* α-cristobalite SiO2(101) with 4.9 single silanols per nm², band of the bend of OH bonded to Si (mixed with the Si-O stretch of OH bonded to Si; motion of the slab's own bonds; one mode per cell) at the reacting site after the step O-HfCl3* + H → O-HfCl2* + HCl (earlier: HfCl4 binds at O-H and loses Cl as HCl), 1.6 nm² cell: r²SCAN+rVV10 (remark: the product may have lower forms) share of the named motion in the band 43 %
* β-Si3N4(0001) with 6.0 NH2 and 6.0 NH per nm², band of the scissor of NH2 bonded to Hf (mixed with the scissor of NH2 bonded to Hf and Si; scissor of NH2 bonded to Si; 2 modes per cell) at the reacting site before the step N-HfCl(NH2)2* + NH3 → N-Hf(NH2)3* + HCl (earlier: HfCl4 binds at N-H and loses Cl as HCl, then NH3 replaces the grafted group's Cl with NH2, releasing HCl (twice)), 1.5 nm² cell: r²SCAN+rVV10 share of the named motion in the band 57 %